Pb4SnS5 (No. 12), neutral sulfur vacancy (V_S) (site 3 of 3), 30-atom cell, μi = μi(pure element) by rVV10 => defect formation energy 2.4 eV
Y2Sc4O9 (No. 8), lanthanum-on-scandium substitution (La_Sc) (site 3 of 4), sublattice concentration 1/8 by HSE06 => lattice constant a 13.61 Å, lattice constant b 3.415 Å, lattice constant c 8.379 Å, mean distance from the doped site to its 6 nearest neighbours 2.401 Å, change in volume per atom 6.177 %
B11 TiAu, rhenium-on-gold substitution (Re_Au), sublattice concentration 1/16 by MACE-MPA-0 (machine-learned potential) => substitution energy 1.4 eV
Ba2HgO2Br2 (No. 12), (010) surface, t_film = 8.5 Å by r2SCAN+D4 => ionization potential 5.4 eV
La2Ni4Sb2CN (C2/m) by HSE06 => density of states within about 0.4 eV of the Fermi level 0.395 states/eV per atom, energy of mixing from LaNi2SbN and LaNi2SbC in the Cmcm structure -3.234 meV/atom
Heusler Co2MnGa (No. 225), nickel-on-gallium substitution (Ni_Ga), with 12.5% nickel by PBEsol+DMFT => largest lasting moment of a d shell in the paramagnet 3.200 μB, largest instantaneous moment of a d shell 3.433 μB
ordered Zr0.125Ti0.875N (No. 65), neutral titanium vacancy (V_Ti) (site 2 of 4), 32-atom cell, μi = μi(pure element) by r2SCAN+rVV10 => defect formation energy 3.9 eV
CaYSn2 (No. 123), germanium-on-tin substitution (Ge_Sn), sublattice concentration 1/16 by r2SCAN => substitution energy 0.2 eV
YAlO3 (R-3c), neutral Al-on-Y antisite, 40-atom cell, from the pure elements by TM (remark: doubtful: it includes the strain energy of another functional's geometry) => defect formation energy 3.6 eV
Ru9Zn7Sb8 (No. 225), germanium-on-antimony substitution (Ge_Sb) (4-fold site), sublattice concentration 1/8 by HISS => density of states within about 0.4 eV of the Fermi level 0.445 states/eV per atom
CaBe2Ge2-type YIr2Si2, neutral antisite yttrium on the iridium sublattice (Y_Ir) (5-fold site), simulation box of 30 atoms by PBEsol => mean outward shift of the defect site's first shell of neighbours 0.338 Å, largest shift of a host atom 0.422 Å
Ag2HgSnS3Te (No. 8), neutral tin vacancy (V_Sn), 32-atom cell, μi = μi(pure element) by PET-OMat-S (machine-learned potential) => defect formation energy 2.1 eV
In3Ga3STe5, neutral antisite tellurium on the sulfur sublattice (Te_S) in a sheet, simulation box of 60 atoms by HSE06 => height between the outermost atoms 5.935 Å, mean outward shift of the defect site's first shell of neighbours 0.088 Å, largest shift of a host atom 0.178 Å
RbFeGaF6 (No. 149), neutral fluorine vacancy (V_F), simulation box of 27 atoms by PBEsol => net spin moment of the cell 13 μB, largest spin moment on one atom 3.663 μB
CuIn2PSe2 (No. 119), zinc-on-copper substitution (Zn_Cu), sublattice concentration 1/5 by HSE06 => substitution energy 0.3 eV
PbGe2Br6 (R-3m) by LDA => calculated widest gap near the Fermi level 1.977 eV, calculated gap between filled and empty levels 1.977 eV
Hf3TaS7Se (P3m1), Br substituting for S (site 4 of 7), 1 in 28 by r2SCAN+D3(BJ) => lattice constant a 3.602 Å, lattice constant c 23.74 Å, mean distance from the doped site to its 3 nearest neighbours 2.840 Å, change in volume per atom 1.496 %
ZrIn2Al (No. 139), (100) surface, t_film = 8.2 Å by r2SCAN+D3(BJ) (remark: doubtful) => density of states within about 0.2 eV of the Fermi level 0.679 states/eV per atom
Pt8Zn4Si3Ge (No. 8) by PBEsol => volume 16 Å³ per atom
tetragonal TlS (No. 140), (101) surface, t_film = 5.1 Å by HSE06@PBE => ionization potential 5.5 eV
Sr2AlO3H (I4mm), Cd substituting for Al, 1 in 9 by r2SCAN+SOC => calculated widest gap near the Fermi level 4.318 eV, calculated gap between filled and empty levels 0.000 eV
CsSnS3 (No. 2), (110) surface, t_film = 10.8 Å by PBEsol => surface energy 0.2 J/m²
CaScCu2Ga2 (P-3m1) by PET-OMAD-S (machine-learned potential) (remark: without LO-TO splitting) => top optical phonon 238 cm⁻¹
Y3Sc2 (C2/c), (001) surface, 12.4 Å film by HSE06 => density of states within about 0.2 eV of the Fermi level 1.409 states/eV per atom